- (110) Al4Sc2Be2O11 surface in C2/c, no. 15: DFT-r2SCAN surface energy γ 1.60 J/m²
- (11-20) ZrCa26C27Se9 surface in P-6m2, no. 187: DFT-r2SCAN surface energy γ 0.89 J/m²